compound; system; theory; remark; result
reaction AlI3* → AlI2* + I* on Al-terminated θ-CuAl2(001) precovered with 2.2 Me-amd per nm²; 1.83 nm² cell, Me-amd: N,N'-dimethylacetamidinate; harmonic transition-state theory on r2SCAN+rVV10//rev-vdW-DF2; "the same calculation in rev-vdW-DF2 missed its lab check on clean surfaces' barriers; the layer has a lower arrangement that the search missed; the layer rearranges into a higher form than its reference, and a lower one may exist; may be too fast, as any rise to the separated fragments isn't counted"; log10 of the unblocked reaction probability per gas-surface encounter at 300 °C (no blocking by the layer) 0.0
CH₃CH₂OH* → CH₃CHOH* + H* on Rh(111) at an hfac precoverage of 1.3 nm⁻²; 1.57 nm² cell, hfac: hexafluoroacetylacetonate; harmonic transition-state theory on optB88-vdW//rev-vdW-DF2; "the same calculation in rev-vdW-DF2 missed its lab check on clean surfaces' barriers; any barrier to entering the layer is left out"; log10 of the unblocked reaction probability per gas-surface encounter at 300 °C (no blocking by the layer) -0.4
dissociation of adsorbed CH₃CH₂OH into adsorbed CH₃CH₂O and H on N(CH₃)₂-precovered Mo(110) (4.5 N(CH₃)₂ per nm²); in-plane cell area 1.12 nm²; harmonic transition-state theory on rev-vdW-DF2; "this method missed its lab check on clean surfaces' barriers; the layer rearranges into a higher form than its reference, and a lower one may exist; any barrier to entering the layer is left out"; log10 of the unblocked reaction probability per gas-surface encounter at 300 °C (no blocking by the layer) -2.2
dissociation of adsorbed CH₃OH into adsorbed CH₂OH and H on CO-precovered Ru(0001) (5.9 CO per nm²); in-plane cell area 1.02 nm²; harmonic transition-state theory on optB88-vdW//rev-vdW-DF2; "the same calculation in rev-vdW-DF2 missed its lab check on clean surfaces' barriers; any barrier to entering the layer is left out"; log10 of the unblocked reaction probability per gas-surface encounter at 300 °C (no blocking by the layer) -2.6
dissociation of adsorbed IrF₆ into adsorbed IrF₅ and F on CO-precovered Ir(211) (7.3 CO per nm²); in-plane cell area 1.09 nm²; harmonic transition-state theory on optB88-vdW//rev-vdW-DF2; "the same calculation in rev-vdW-DF2 missed its lab check on clean surfaces' barriers; the layer has a lower arrangement that the search missed; the barrier may be too high, as the path starts above the reactants' lowest state; the layer rearranges into a higher form than its reference, and a lower one may exist; any barrier to entering the layer is left out; may be too fast, as any rise to the separated fragments isn't counted"; log10 of the unblocked reaction probability per gas-surface encounter at 300 °C (no blocking by the layer) 0.0
reaction TiCpCl3* → Ti(cyclo[CCHCHCHCH])Cl3* + H* on Si-terminated C54-TiSi2(111) precovered with 13.9 H per nm²; in-plane cell area 1.36 nm²; harmonic transition-state theory on RPBE//rev-vdW-DF2; "the surface itself rearranges; the layer rearranges into a higher form than its reference, and a lower one may exist; may include a further rebuilding of the surface; no saddle was found on the path; may be too fast, as any rise to the separated fragments isn't counted"; log10 of the unblocked reaction probability per gas-surface encounter at 300 °C (no blocking by the layer) -22.9
reaction Ti(N(CH3)2)2Cl2* → Ti(N(CH3)2)2Cl* + Cl* on Al-terminated γ-TiAl(110) precovered with 7.3 Cl per nm²; in-plane cell area 1.37 nm²; harmonic transition-state theory on RPBE//rev-vdW-DF2; "the layer has a lower arrangement that the search missed; the saddle has no imaginary mode on a rigid slab; the surface itself rearranges; counts from the reactant's rearranged layer; the top may be too high, as its layer is in a higher form than the reactant's; the search may have missed a lower arrangement of the layer; may include a further rebuilding of the surface; the layer is metastable; any barrier to entering the layer is left out; may be too fast, as any rise to the separated fragments isn't counted"; log10 of the unblocked reaction probability per gas-surface encounter at 300 °C (no blocking by the layer) -37.0
reaction Mo((CH3)3CN)2(N(CH3)2)2* → Mo((CH3)3CN)2(CH3NCH2)(N(CH3)2)* + H* on Si-terminated tetragonal MoSi2(112) precovered with 3.6 I per nm²; in-plane cell area 1.65 nm²; harmonic transition-state theory on r2SCAN+rVV10//rev-vdW-DF2; "the same calculation in rev-vdW-DF2 missed its lab check on clean surfaces' barriers; any barrier to entering the layer is left out; may be too fast, as any rise to the separated fragments isn't counted"; log10 of the unblocked reaction probability per gas-surface encounter at 300 °C (no blocking by the layer) 0.0
dissociative step C₂H₂* → 2 CH* on the Si-terminated Mo₃Si(110) slab precovered to 11.8 N nm⁻²; in-plane cell area 1.35 nm²; harmonic transition-state theory on RPBE//rev-vdW-DF2; "the layer has a lower arrangement that the search missed; the surface itself rearranges; the layer rearranges into a lower form than its reference; may include a further rebuilding of the surface; any barrier to entering the layer is left out"; log10 of the unblocked reaction probability per gas-surface encounter at 300 °C (no blocking by the layer) -0.7
transfer of one iodine atom from AlI₃* to the surface, leaving AlI₂*, on IrAl(110) (Al/Ir-terminated, 2.9 preadsorbed PF₃/nm²); in-plane cell area 1.02 nm²; harmonic transition-state theory on RPBE//rev-vdW-DF2; "the saddle has no imaginary mode on a rigid slab; the layer rearranges into a higher form than its reference, and a lower one may exist; may be too fast, as any rise to the separated fragments isn't counted"; log10 of the unblocked reaction probability per gas-surface encounter at 300 °C (no blocking by the layer) -0.9
reaction Ru(acac)2(CO)2* → Ru(acac)(CO)2* + acac* on Al-terminated RuAl(100) precovered with 2.5 CH3 per nm²; 1.61 nm² cell, acac: acetylacetonate; harmonic transition-state theory on RPBE//rev-vdW-DF2; "any barrier to entering the layer is left out; may be too fast, as any rise to the separated fragments isn't counted"; log10 of the unblocked reaction probability per gas-surface encounter at 300 °C (no blocking by the layer) -0.4
Ta(CH₃)₃Cl₂* → Ta(CH₃)₃Cl* + Cl* on Ta-precovered, Si-terminated TaSi₂(101̄2) (17.7 Ta/nm²); in-plane cell area 1.53 nm²; harmonic transition-state theory on RPBE//rev-vdW-DF2; "the layer has a lower arrangement that the search missed; the barrier may be far too high, as the path may not begin at the reactant's lowest pose; the surface itself rearranges; may be too fast, as any rise to the separated fragments isn't counted"; log10 of the reaction probability per incident gas molecule at 300 °C 0.0